DFT results

formula & case & theory & remark & maximum cross-section σ_max of the 1st of 3 O K-edge absorption peaks [Mb] & X-ray absorption cross-section σ at the 2nd of 3 O K-edge peaks [Mb] & O K-edge XAS peak height (absolute cross section, 3rd of 3 peaks) [Mb] \\
\hline
a-InGaZnO4 & O atom (neighbours Ga at 1.89 Å (which has 5 O), Zn at 2.11 Å (4 O), In at 2.18 Å (6 O), In at 2.20 Å (6 O)), quenched structure 4, no defects, broadening of 1 eV, energy axis shifted so the ZnO peak matches experiment & r²SCAN with half a core hole & not checked against measurements; a learned potential made the glass & 0.95 & 0.92 & 0.94 \\